Simulation summary

AlOs (Pm-3m), dissolved Rh, rich limits from the elemental reference phases or the onset of spontaneous vacancy formation, neglecting secondary compound phases by r2SCAN (remark: this method missed its lab check) → Os-rich equilibrium activation enthalpy of diffusion via V_Os, with its most stable site as the zero of energy 4.30 eV, equilibrium activation energy for diffusion by the Os vacancy mechanism, relative to its most stable site (Al-rich limit) 3.42 eV